Calculated properties

Σ21 (541)[-111] symmetric tilt grain boundary in bcc W / PBEsol + SOC + Landauer transport (remark: the same calculation in r2SCAN missed its lab check) / specific resistance 1.38 fΩ m² / mean electron reflection probability 51.4 % / Landauer conductance per area 0.3715 ×10¹⁵ S/m²
N-terminated rock-salt TaN(111) / bcc Mo(110) junction, listed from the bottom up, matched at 5:6 surface cells, strained by up to 0.7%, each crystal's close-packed rows turned from the last one's by 19° / PBEsol + Landauer transport (remark: the same calculation in r2SCAN missed its lab check on sharp joins of pure metals; an idealized interface) / specific resistance 1.62 fΩ m² / mean electron reflection probability (incident from the lower TaN) 74.5 % / mean electron reflection probability (incident from the upper Mo) 64.5 % / Landauer conductance per area 0.4299 ×10¹⁵ S/m²